DFT results

[r2SCAN+rVV10] monoclinic Cu₂HgGeTeSe₃ (Cm): elongation of the equilibrium shape = 1.03, flatness of the equilibrium shape = 1.1, share of the equilibrium shape on its main form of face = 19 %, mean surface energy of the equilibrium shape = 0.50 J/m², formation energy of a 5 nm particle = -0.141 eV per atom, sphericity of the equilibrium shape = 0.96
[DFT-r2SCAN] inverse Heusler Fe₂CoSi (110) surface (F4̄3m): adsorption energy of O by r2SCAN = -0.771 eV